Computed values

With GAM, we obtain for SrCaPd2Ga (C2) (1 + 1 superlattice) a density of states within about 0.4 eV of the Fermi level of 0.497 states/eV per atom.
Calculations on MgSrBa2Se2S2 (Pm) (superlattice with a 1 + 1 repeat) with HSE12 yield a theoretical band gap of 3.07 eV.
Calculations on C15 Cr2Ti with LDA+SOC yield a density of states within about 0.4 eV of the Fermi level of 0.691 states/eV per atom.
Calculations on CdAgNaS2 (P3m1) with DFT-HSE06 yield a theoretical band gap of 0.92 eV.
Calculations on RhNiW (C2/m) (superlattice with a 2 + 2 repeat) with PBEsol+DMFT yield a largest lasting moment of a d shell in the paramagnet of 0.077 μB, a largest instantaneous moment of a d shell of 1.262 μB and a mass enhancement of the quasiparticles of 1.176.
Calculations on fergusonite NbLuO4 (C2/c) with DFT-PBEsol (remark: doubtful) yield an electron effective mass of 1.52 electron masses.
Calculations on Ni2CoFe (P4/mmm) with GAM yield a magnetic moment of 1.53 μB per atom.
Calculations on a two-dimensional (2D) nanosheet of Bi2Pb2S5 (bilayer, 180° twist, S above subsurface S) with TASK yield a theoretical smallest direct gap of 1.692 eV.
Calculations on CsKCAs2 (C2/m) (4 + 4 superlattice) with DFT-r2SCAN yield a formation energy of -0.14 eV per atom.
Calculations on CoFeTa4 (I422) with AM05 yield a density of states within about 0.4 eV of the Fermi level of 1.052 states/eV per atom.
With DFT-HSE06, we obtain for PdNiCaGeSi (Pma2) (superlattice with a 2 + 2 repeat) a formation energy of -0.68 eV per atom.
With DFT-PBEsol, we obtain for GaAlNb2 (P2/c) (superlattice with a 2 + 2 repeat) a density of states within about 0.4 eV of the Fermi level of 0.356 states/eV per atom.
Calculations on CoCrTi2 (P4/mmm) with DFT-r2SCAN yield a density of states within about 0.4 eV of the Fermi level of 0.903 states/eV per atom.
With DFT-r2SCAN, we obtain for GaNi2Ba (R-3m) a density of states within about 0.4 eV of the Fermi level of 0.635 states/eV per atom.
With DFT-PBEsol, we obtain for Nb2InScO8 (P2) (superlattice with a 1 + 1 repeat) a shear modulus (Hill average) of 66.76 GPa, a Young's modulus (Hill average) of 177.9 GPa, a highest zone-centre vibration of the computed cell of 796.9 cm⁻¹, a Poisson's ratio (Hill average) of 0.332, a longitudinal speed of sound in a polycrystal of 6.923 km/s and a transverse speed of sound in a polycrystal of 3.472 km/s.
With DFT (LDA), we obtain for RbCsH2Te2 (Pm) (superlattice with a 1 + 1 repeat) (remark: doubtful: it includes the strain energy of another functional's geometry) a formation energy of -0.61 eV per atom.
With EAM (force field), we obtain for AgCuPd4Fe2 (P4/mmm) (superlattice with a 1 + 1 repeat) a bulk modulus of 159 GPa.
Calculations on a sheet of Mn2Ga2Se5 (two layers, turned 180°, Se over a deeper Se) with DFT-r2SCAN yield a magnetic moment of 1.11 μB per atom.
Calculations on WMoB (P4/mbm) (superlattice with a 1 + 1 repeat) with PET-OMAD-S (machine-learned potential) yield a shear modulus (Hill average) of 149.0 GPa, a Young's modulus (Hill average) of 382.4 GPa, a Poisson's ratio (Hill average) of 0.283, a longitudinal speed of sound in a polycrystal of 6.074 km/s, a transverse speed of sound in a polycrystal of 3.342 km/s and an elastic Debye temperature of 483.7 K.
With PET-OMat-S (machine-learned potential), we obtain for Ge2AsP (Amm2) (superlattice with a 3 + 3 repeat) a formation energy of 0.07 eV per atom.
Calculations on AgCuRb4P2 (C2/m) (superlattice with a 1 + 1 repeat) with DFT-HSE06 yield a formation energy of -0.33 eV per atom.
Calculations on VTiB2 (Pmc21) (superlattice with a 1 + 1 repeat) with DFT (LDA) yield a density of states within about 0.4 eV of the Fermi level of 0.439 states/eV per atom.
With MACE-MPA-0 (machine-learned potential), we obtain for InAlRh2 (Fm-3m) (superlattice with a 1 + 1 repeat) a formation energy of -0.69 eV per atom.
With DD-RSH-CAM, we obtain for SnGeO4 (Cmmm) an onset of strong absorption (10 per μm) of 6.147 eV, a reflectance at 589 nm of 8.730 %, a refractive index at 589 nm of 1.839, an extinction coefficient at 589 nm of 0.000, a refractive index at 193 nm of 2.088 and an extinction coefficient at 193 nm of 0.183.
Calculations on AlPd2Sr (Pmmn) with DFT-PBEsol yield a density of states within about 0.4 eV of the Fermi level of 0.377 states/eV per atom.
With DFT-r2SCAN, we obtain for SnAuAgO2 (C2/c) a theoretical band gap of 0.90 eV.
Calculations on LuGdO3 (P-3m1) (superlattice with a 2 + 2 repeat) with MACE-MPA-0 (machine-learned potential) yield an elastic constant C44 of 75.49 GPa, a Poisson's ratio (Hill average) of 0.380, a longitudinal speed of sound in a polycrystal of 4.737 km/s, a transverse speed of sound in a polycrystal of 2.082 km/s and an elastic Debye temperature of 293.6 K.
Calculations on AlNi2Ta (Fm-3m) with v2-sregTM yield a density of states within about 0.4 eV of the Fermi level of 0.608 states/eV per atom.
With DD-r2SCANH, we obtain for AlInGaScN4 (Pm) (superlattice with a 1 + 1 repeat) a reflectance at 589 nm of 15.80 %, a refractive index at 589 nm of 2.319, an extinction coefficient at 589 nm of 0.000, a refractive index at 193 nm of 3.007 and an extinction coefficient at 193 nm of 1.261.
With MACE-MPA-0 (machine-learned potential), we obtain for MgNbFeCo (P4/mmm) (2 + 2 superlattice) a bulk modulus of 160 GPa.
With BEEF-vdW, we obtain for MnVNbZr (P4/mmm) (superlattice with a 1 + 1 repeat) a volume of 16.3 Å³ per atom.
With r2SCAN+rVV10, we obtain for a sheet of CoSe a work function of 4.52 eV.